Calculated properties

With transition-state theory on ωB97M-V//r²SCAN+rVV10, we obtain for tetrakis(dimethylamido)hafnium adsorbed on a full inhibitor layer of FC6H4NH2 (bound by FC6H4NH2 + OH* → C6H5NF* + H2O; 3.3 per nm²) on amorphous HfO2 surface bearing 6.7 OH groups per nm² (supercell area of 1.19 nm²) (remark: not checked against measurements; one patch of a glass that a learned potential made; with estimated vibrations) an activation energy of non-dissociative desorption at 250 °C (Arrhenius) of 0.83 eV, a common logarithm of k_des in s⁻¹ for the molecularly adsorbed species leaving intact at 150 °C of 9.2, a common logarithm of k_des in s⁻¹ for the molecularly adsorbed species leaving intact at 250 °C of 11.1 and a common logarithm of k_des in s⁻¹ for the molecularly adsorbed species leaving intact at 350 °C of 12.4.
With transition-state theory on rev-vdW-DF2//r²SCAN+rVV10, we obtain for tris(tert-butoxy)(hydroxy)silane adsorbed on a full inhibitor layer of (dimethylamino)trimethylsilane (bound by SiMe3(NMe2) + H* → SiC3H9* + C2H7N; 0.7 per nm²) on methylated a-SiO2 (SiOCH model) with 2.8 Si-CH3 and 1.4 OH per nm² (supercell area of 1.45 nm²) (remark: not checked against measurements; one patch of a glass that a learned potential made; the slab may have a lower form; with estimated vibrations) an activation energy of non-dissociative desorption at 250 °C (Arrhenius) of 0.76 eV, a common logarithm of k_des in s⁻¹ for the molecularly adsorbed species leaving intact at 150 °C of 10.6 and a common logarithm of k_des in s⁻¹ for the molecularly adsorbed species leaving intact at 250 °C of 12.3.
Calculations on triethylaluminium adsorbed on a full inhibitor layer of aniline (bound by aniline → C6H6N* + ½ H2; 2.7 per nm²), less one molecule per cell, on clean (110) surface of tungsten (supercell area of 1.48 nm²) with transition-state theory on optB88-vdW//r²SCAN+rVV10 (remark: not checked against measurements; with estimated vibrations) yield an activation energy of non-dissociative desorption at 250 °C (Arrhenius) of 1.77 eV, a common logarithm of k_des in s⁻¹ for the molecularly adsorbed species leaving intact at 150 °C of -0.7, a common logarithm of k_des in s⁻¹ for the molecularly adsorbed species leaving intact at 250 °C of 3.4 and a common logarithm of k_des in s⁻¹ for the molecularly adsorbed species leaving intact at 350 °C of 6.1.
With transition-state theory on optB88-vdW//r²SCAN+rVV10, we obtain for H2 adsorbed on TiN(111), with a full layer of O in the places of the next N, and H on one O in three, carrying the product of O-H* + Mo(NMe2)4 → O-Mo(NMe2)3* + HNMe2 (supercell area of 0.93 nm²) (remark: not checked against measurements; the precursor's own reaction is doubtful) an activation energy of non-dissociative desorption at 250 °C (Arrhenius) of 0.07 eV, a common logarithm of k_des in s⁻¹ for the molecularly adsorbed species leaving intact at 150 °C of 12.3, a common logarithm of k_des in s⁻¹ for the molecularly adsorbed species leaving intact at 250 °C of 12.5, a common logarithm of k_des in s⁻¹ for the molecularly adsorbed species leaving intact at 350 °C of 12.6 and a common logarithm of k_des in s⁻¹ for the molecularly adsorbed species leaving intact at 450 °C of 12.6.